{"formula": "Sb2SiS6", "sg": "#43", "xc": "r2SCAN+rVV10", "magnetic moment [Bohr magnetons per atom]": 0.00}
{"formula": "CrFeGe", "sg": "#139", "xc": "r²SCAN", "magnetic moment [Bohr magnetons per atom]": 0.00}
{"formula": "La2CoSnO6", "sg": "P21/c", "xc": "r2SCAN+U+rVV10", "magnetic moment [Bohr magnetons per atom]": 0.00}
{"formula": "Bi2CoTe5", "sg": "P1", "xc": "r2SCAN+rVV10", "remark": "the magnetic order is undecided", "magnetic moment [Bohr magnetons per atom]": 0.04}